formula	symmetry	functional	remark	theoretical band gap [eV]	experimental value
Ba-Sr-Mg compound BaSrMg2	#123	r²SCAN	-	0.00	-
sodium lead copper chloride (NaPbCu2Cl6)	#1	HSE06	-	0.18	-
K4SiS4	#137	HSE06	-	4.05	-
Hf2ZnN	P63/mmc	r²SCAN	-	0.00	-
potassium cerium holmium sulfide (K2CeHo2S6)	#12	HSE06	4f levels left out	2.54	-
La4Bi2N2S	C2/m	HSE06	-	0.00	-
U3Cs4Si4O17	#8	HSE06	-	2.40	-
lithium strontium plutonium oxide (Li2SrPuO6)	#148	HSE06	-	2.47	-
C10H22N2O4Zn	#15	HSE06	-	6.72	-
potassium thallium titanium bromide (K2TlTiBr6)	#2	r2SCAN+U+rVV10	-	1.61	-
Mg3TiO8B2	#26	HSE06	-	4.15	-
Al4CdP4Se	#160	HSE06	-	2.26	-
calcium vanadium fluoride (CaVF6)	#2	HSE06	-	3.33	-
V4O7F5	#1	HSE06	-	2.31	-
Mn2Pt2O7	Fd-3m	HSE06	-	0.00	-
Y5Sb4Se	#139	r2SCAN+rVV10	-	0.00	-
rubidium zinc palladium fluoride (Rb3Zn2PdF9)	#164	r²SCAN	-	1.94	-
strontium americium vanadium oxide (SrAmVO4)	#107	HSE06	-	0.59	-
magnesium pyrosulfate (MgS2O7)	#2	HSE06	-	7.87	-
titanium gallium oxide (Ti6Ga2O)	#225	r²SCAN	-	0.13	-
Ag8SeS2	#12	HSE06	-	0.00	-
PdSbTe	#156	r²SCAN	-	0.00	PdSbTe (cobaltite type): band gap = 0 eV (a metal, no gap)
lead cerium chloride (PbCe2Cl2)	#164	r2SCAN+rVV10	-	0.67	-
niobium telluride (Nb7Te6)	#2	HSE06	-	0.00	-
dicopper tin trisulfide (Cu2SnS3)	#36	HSE06	-	0.70	-
Y-Ir-Ga compound Y2Ir2Ga3	#12	r²SCAN	-	0.00	-
InBaSiH	#156	HSE06	-	0.97	-
PdPtAl3	P3m1	r²SCAN	-	0.00	-
Ni-Rh compound NiRh2	#63	HSE06	-	0.00	-
C12H30N4O4	#2	HSE06	-	7.08	-
yttrium scandium zirconium nitride (YScZr2N4)	#74	HSE06	-	0.00	-
Sc-Mg-Al compound Sc2MgAl5	#38	r²SCAN	-	0.00	-